Simulation summary

| formula | space group | case | method | result | observed |
|---|---|---|---|---|---|
| chalcopyrite ZnSiAs2 | I-42d | - | r²SCAN+rVV10 | volumetric mass density 4.76 g/cm3; signed distance to the hull of all other phases (positive above) -112 meV per atom; cohesive energy 3.42 eV atom⁻¹ | density = 4.7 g/cm³ (chalcopyrite) |
| ZrPdSb | F-43m | - | DFT-r2SCAN | volumetric mass density 8.16 g/cm3; signed distance to the hull of all other phases (positive above) 110 meV per atom; cohesive energy 4.82 eV atom⁻¹; DOS at the Fermi level 0.66 per eV per atom | - |
| NH₄PbCl₃ | #33 | spin-unpolarized | r²SCAN+rVV10 | volumetric mass density 3.75 g/cm3; cohesive energy 3.30 eV atom⁻¹ | - |
| Ag₂CuPSe₄ | #82 | - | DFT-r2SCAN | volumetric mass density 5.58 g/cm3; signed distance to the hull of all other phases (positive above) 12 meV per atom; cohesive energy 3.06 eV atom⁻¹ | - |
| YIrGe₂ | #71 | - | DFT-r2SCAN | volumetric mass density 9.34 g/cm3; signed distance to the hull of all other phases (positive above) -29 meV per atom; cohesive energy 5.63 eV atom⁻¹; DOS at the Fermi level 0.29 per eV per atom | - |
| Ra₂Y₂O₅ | #55 | - | DFT-r2SCAN | volumetric mass density 7.03 g/cm3; signed distance to the hull of all other phases (positive above) 32 meV per atom; cohesive energy 6.09 eV atom⁻¹ | - |
| Tl₃LaO₆ | #206 | - | DFT-r2SCAN | volumetric mass density 8.89 g/cm3; signed distance to the hull of all other phases (positive above) 79 meV per atom; cohesive energy 4.15 eV atom⁻¹ | - |
| Ga₈SbAs₇ | #216 | - | r²SCAN+rVV10 | volumetric mass density 5.38 g/cm3; signed distance to the hull of all other phases (positive above) 19 meV per atom; cohesive energy 3.42 eV atom⁻¹ | - |
| Bi₂O₂(SO₄) | #14 | - | DFT-r2SCAN | volumetric mass density 6.37 g/cm3; signed distance to the hull of all other phases (positive above) 44 meV per atom; cohesive energy 4.16 eV atom⁻¹ | - |
| Bi₂O₂Se | #139 | - | r²SCAN+rVV10 | volumetric mass density 9.55 g/cm3; signed distance to the hull of all other phases (positive above) -69 meV per atom; cohesive energy 3.78 eV atom⁻¹ | - |
| Ca₆Ag₂Al | #71 | - | DFT-r2SCAN | volumetric mass density 2.87 g/cm3; signed distance to the hull of all other phases (positive above) 24 meV per atom; cohesive energy 2.63 eV atom⁻¹; DOS at the Fermi level 0.68 per eV per atom | - |
| AgCd₂AlTe₄ | #121 | - | r²SCAN+rVV10 | volumetric mass density 5.58 g/cm3; signed distance to the hull of all other phases (positive above) 1 meV per atom; cohesive energy 2.91 eV atom⁻¹ | - |
| BiTiO₃Br | #12 | - | r²SCAN+rVV10 | volumetric mass density 6.31 g/cm3; signed distance to the hull of all other phases (positive above) 42 meV per atom; cohesive energy 5.21 eV atom⁻¹ | - |
| Sc₄ZrN₅ | #139 | - | DFT-r2SCAN | volumetric mass density 4.93 g/cm3; signed distance to the hull of all other phases (positive above) 8 meV per atom; cohesive energy 6.74 eV atom⁻¹; DOS at the Fermi level 0.13 per eV per atom | - |
| NaSi2N3 | Cmc21 | - | r²SCAN+rVV10 | volumetric mass density 3.20 g/cm3; signed distance to the hull of all other phases (positive above) -139 meV per atom; cohesive energy 5.46 eV atom⁻¹ | - |
| 1T-CrTe₂ | - | - | vdW-DF-cx | volumetric mass density 6.89 g/cm3; signed distance to the hull of all other phases (positive above) -17 meV per atom; DOS at the Fermi level 0.49 per eV per atom | - |